{"formula": "AgCu2Zn2", "sg": "C2/m, #12", "xc": "r²SCAN", "N_3d(E_F) of Cu in states/(eV·Cu atom)": 0.068, "N_4d(E_F) of Ag in states/(eV·Ag atom)": 0.036, "N_3d(E_F) of Zn in states/(eV·Zn atom)": 0.006}
{"formula": "Ge2NiY", "sg": "Immm, #71", "xc": "r²SCAN", "N_4d(E_F) of Y in states/(eV·Y atom)": 0.48, "N_3d(E_F) of Ni in states/(eV·Ni atom)": 0.37, "N_4s(E_F) of Ge in states/(eV·Ge atom)": 0.035, "N_4p(E_F) of Ge in states/(eV·Ge atom)": 0.23}
{"formula": "Ti4V2Ga3", "sg": "C2/m", "xc": "r²SCAN", "N_3d(E_F) of Ti in states/(eV·Ti atom)": 0.98, "N_3d(E_F) of V in states/(eV·V atom)": 0.83, "N_4s(E_F) of Ga in states/(eV·Ga atom)": 0.015, "N_4p(E_F) of Ga in states/(eV·Ga atom)": 0.14}
{"formula": "AsC2Cr4Ga", "sg": "P-6m2, #187", "xc": "r²SCAN", "N_3d(E_F) of Cr in states/(eV·Cr atom)": 0.58, "N_4s(E_F) of Ga in states/(eV·Ga atom)": 0.010, "N_4p(E_F) of Ga in states/(eV·Ga atom)": 0.14, "N_2p(E_F) of C in states/(eV·C atom)": 0.096, "N_4s(E_F) of As in states/(eV·As atom)": 0.033, "N_4p(E_F) of As in states/(eV·As atom)": 0.31}
{"formula": "Ge2LaTaV", "sg": "I-4m2, #119", "xc": "r²SCAN", "N_5d(E_F) of La in states/(eV·La atom)": 0.43, "N_4f(E_F) of La in states/(eV·La atom)": 0.055, "N_5d(E_F) of Ta in states/(eV·Ta atom)": 0.78, "N_3d(E_F) of V in states/(eV·V atom)": 0.79, "N_4s(E_F) of Ge in states/(eV·Ge atom)": 0.004, "N_4p(E_F) of Ge in states/(eV·Ge atom)": 0.091}
{"formula": "AlCaCuSr", "sg": "R3m, #160", "xc": "r2SCAN+rVV10", "N_4d(E_F) of Sr in states/(eV·Sr atom)": 0.70, "N_3d(E_F) of Ca in states/(eV·Ca atom)": 0.44, "N_3d(E_F) of Cu in states/(eV·Cu atom)": 0.11, "N_3p(E_F) of Al in states/(eV·Al atom)": 1.08}
{"formula": "As4HfNi3PdTiZr", "sg": "Pm, #6", "xc": "r²SCAN", "N_4p(E_F) of As in states/(eV·As atom)": 0.062}
{"formula": "Co3Fe2Si", "sg": "Cmmm, #65", "xc": "r²SCAN", "N_3d(E_F) of Fe in states/(eV·Fe atom)": 0.37, "N_3d(E_F) of Co in states/(eV·Co atom)": 0.15, "N_3p(E_F) of Si in states/(eV·Si atom)": 0.17}
{"formula": "TiW4Zr", "sg": "F-43m, #216", "xc": "r²SCAN", "N_4d(E_F) of Zr in states/(eV·Zr atom)": 0.26, "N_3d(E_F) of Ti in states/(eV·Ti atom)": 0.40, "N_5d(E_F) of W in states/(eV·W atom)": 0.33}
{"formula": "Mg3Cu2Al7", "sg": "R-3m", "xc": "r²SCAN", "N_3d(E_F) of Cu in states/(eV·Cu atom)": 0.061, "N_3p(E_F) of Al in states/(eV·Al atom)": 0.25}
{"formula": "AuBaGe2SiSr", "sg": "Fmmm, #69", "xc": "r²SCAN", "N_5d(E_F) of Ba in states/(eV·Ba atom)": 0.17, "N_4d(E_F) of Sr in states/(eV·Sr atom)": 0.19, "N_5d(E_F) of Au in states/(eV·Au atom)": 0.029, "N_4s(E_F) of Ge in states/(eV·Ge atom)": 0.002, "N_4p(E_F) of Ge in states/(eV·Ge atom)": 0.15, "N_3p(E_F) of Si in states/(eV·Si atom)": 0.13}
{"formula": "TiV2W2", "sg": "P21/m, #11", "xc": "r²SCAN", "N_3d(E_F) of Ti in states/(eV·Ti atom)": 1.07, "N_3d(E_F) of V in states/(eV·V atom)": 1.13, "N_5d(E_F) of W in states/(eV·W atom)": 0.57}
{"formula": "MgAlSi", "sg": "Pnma", "xc": "r²SCAN", "N_3p(E_F) of Al in states/(eV·Al atom)": 0.20, "N_3p(E_F) of Si in states/(eV·Si atom)": 0.14}
{"formula": "Cu4NiZn", "sg": "C2/m, #12", "xc": "r²SCAN", "N_3d(E_F) of Ni in states/(eV·Ni atom)": 0.74, "N_3d(E_F) of Cu in states/(eV·Cu atom)": 0.11, "N_3d(E_F) of Zn in states/(eV·Zn atom)": 0.008}
{"formula": "Ag5Ba6Pd", "sg": "Cmmm, #65", "xc": "r²SCAN", "N_5d(E_F) of Ba in states/(eV·Ba atom)": 1.11, "N_4d(E_F) of Pd in states/(eV·Pd atom)": 0.12, "N_4d(E_F) of Ag in states/(eV·Ag atom)": 0.031}
{"formula": "AuSc2Sn", "sg": "I4/mmm, #139", "xc": "r²SCAN", "N_3d(E_F) of Sc in states/(eV·Sc atom)": 0.92, "N_5d(E_F) of Au in states/(eV·Au atom)": 0.11, "N_5s(E_F) of Sn in states/(eV·Sn atom)": 0.014, "N_5p(E_F) of Sn in states/(eV·Sn atom)": 0.27}
{"formula": "La4Ga3", "sg": "R-3", "xc": "r²SCAN", "N_5d(E_F) of La in states/(eV·La atom)": 0.92, "N_4f(E_F) of La in states/(eV·La atom)": 0.14, "N_4s(E_F) of Ga in states/(eV·Ga atom)": 0.031, "N_4p(E_F) of Ga in states/(eV·Ga atom)": 0.72}
{"formula": "AgY3", "sg": "P4/mmm, #123", "xc": "r²SCAN", "N_4d(E_F) of Y in states/(eV·Y atom)": 0.95, "N_4d(E_F) of Ag in states/(eV·Ag atom)": 0.064}
{"formula": "P2Sb", "sg": "C2/m, #12", "xc": "r2SCAN+rVV10", "N_5s(E_F) of Sb in states/(eV·Sb atom)": 0.015, "N_5p(E_F) of Sb in states/(eV·Sb atom)": 0.064, "N_3p(E_F) of P in states/(eV·P atom)": 0.092}
{"formula": "Er2Mn3Si5", "sg": "P4/mnc, #128", "xc": "r²SCAN", "N_5d(E_F) of Er in states/(eV·Er atom)": 0.39, "N_3d(E_F) of Mn in states/(eV·Mn atom)": 0.75, "N_3p(E_F) of Si in states/(eV·Si atom)": 0.14}
{"formula": "AuNb2Ti5", "sg": "I4/mmm, #139", "xc": "r²SCAN", "N_3d(E_F) of Ti in states/(eV·Ti atom)": 1.10, "N_4d(E_F) of Nb in states/(eV·Nb atom)": 1.00, "N_5d(E_F) of Au in states/(eV·Au atom)": 0.11}
{"formula": "Ga3Mg4Zn", "sg": "P4/mmm, #123", "xc": "r²SCAN", "N_3d(E_F) of Zn in states/(eV·Zn atom)": 0.006, "N_4s(E_F) of Ga in states/(eV·Ga atom)": 0.10, "N_4p(E_F) of Ga in states/(eV·Ga atom)": 0.45}
{"formula": "Rh12Si6Sr", "sg": "R-3m, #166", "xc": "r²SCAN", "N_4d(E_F) of Sr in states/(eV·Sr atom)": 0.17, "N_4d(E_F) of Rh in states/(eV·Rh atom)": 0.66, "N_3p(E_F) of Si in states/(eV·Si atom)": 0.093}
{"formula": "Ba4NiO12Os2", "sg": "R-3m, #166", "xc": "r2SCAN+U", "N_5d(E_F) of Ba in states/(eV·Ba atom)": 0.055, "N_3d(E_F) of Ni in states/(eV·Ni atom)": 0.018, "N_5d(E_F) of Os in states/(eV·Os atom)": 1.14, "N_2p(E_F) of O in states/(eV·O atom)": 0.21}
{"formula": "Fe2Zn3Zr3", "sg": "P-62m, #189", "xc": "r²SCAN", "N_4d(E_F) of Zr in states/(eV·Zr atom)": 0.89, "N_3d(E_F) of Fe in states/(eV·Fe atom)": 0.65, "N_3d(E_F) of Zn in states/(eV·Zn atom)": 0.011}
{"formula": "C2CaMn2", "sg": "Fddd, #70", "xc": "r²SCAN", "N_3d(E_F) of Ca in states/(eV·Ca atom)": 0.17, "N_3d(E_F) of Mn in states/(eV·Mn atom)": 0.89, "N_2p(E_F) of C in states/(eV·C atom)": 0.15}
{"formula": "CoPt3", "sg": "R-3m", "xc": "r²SCAN", "N_3d(E_F) of Co in states/(eV·Co atom)": 1.22, "N_5d(E_F) of Pt in states/(eV·Pt atom)": 0.72}
{"formula": "ScRhAuZn", "sg": "I-4m2", "xc": "r²SCAN", "N_3d(E_F) of Sc in states/(eV·Sc atom)": 0.54, "N_4d(E_F) of Rh in states/(eV·Rh atom)": 0.20, "N_5d(E_F) of Au in states/(eV·Au atom)": 0.035, "N_3d(E_F) of Zn in states/(eV·Zn atom)": 0.008}
{"formula": "AgSSe", "sg": "P2/m, #10", "xc": "r²SCAN", "N_4d(E_F) of Ag in states/(eV·Ag atom)": 0.22, "N_4p(E_F) of Se in states/(eV·Se atom)": 0.48, "N_3p(E_F) of S in states/(eV·S atom)": 0.56}
{"formula": "Sc3Zr2In3", "sg": "Immm", "xc": "r²SCAN", "N_3d(E_F) of Sc in states/(eV·Sc atom)": 0.66, "N_4d(E_F) of Zr in states/(eV·Zr atom)": 1.01, "N_5s(E_F) of In in states/(eV·In atom)": 0.018, "N_5p(E_F) of In in states/(eV·In atom)": 0.27}
{"formula": "LaRhSn", "sg": "C2/m, #12", "xc": "r²SCAN", "N_5d(E_F) of La in states/(eV·La atom)": 0.33, "N_4f(E_F) of La in states/(eV·La atom)": 0.046, "N_4d(E_F) of Rh in states/(eV·Rh atom)": 0.22, "N_5s(E_F) of Sn in states/(eV·Sn atom)": 0.027, "N_5p(E_F) of Sn in states/(eV·Sn atom)": 0.21}
{"formula": "CaGa2La", "sg": "Amm2, #38", "xc": "r²SCAN", "N_3d(E_F) of Ca in states/(eV·Ca atom)": 0.44, "N_5d(E_F) of La in states/(eV·La atom)": 0.85, "N_4f(E_F) of La in states/(eV·La atom)": 0.075, "N_4s(E_F) of Ga in states/(eV·Ga atom)": 0.024, "N_4p(E_F) of Ga in states/(eV·Ga atom)": 0.60}